Computed values

compound & space group & system & theory & result \\
\hline
wurtzite AlN & P6$_{3}$mc, hexagonal & Sc-vacancy pair (ScAl–VN), charge state +2, total spin 1/2, point group approx. Cs & r²SCAN on HSE06 geometries & net spin on all the Al atoms 0.50 electrons; net spin on all the N atoms 0.26 electrons; net spin on all the Sc atoms 0.24 electrons \\
α-Al2O3 & R-3c & C on Al's site next to Ga on Al's site, charge +2, spin 1/2, about C1 symmetry & DD-PBE0 on HSE06 geometries & net spin on all the Al atoms -0.02 electrons; net spin on all the C atoms 0.00 electrons; net spin on all the Ga atoms 0.00 electrons; net spin on all the O atoms 1.02 electrons \\